Simulation summary

Q: What does DFT-PBEsol give for MgHg3S2Se2 (space group R3m) (+1% biaxial strain in the (0001) plane)?
A: The R(589 nm) is 27.61 %, the 589 nm refractive index is 3.001, the k (589 nm) is 0.757, the 193 nm refractive index is 2.153 and the k (193 nm) is 1.696.